DFT (r2SCAN) predicts that Y2Pd3PtGe4 [No. 115] has a CIE 1976 lightness of 76, a CIELAB a* of 10, a colour coordinate b* of 10 and a metric chroma C*_ab of 14.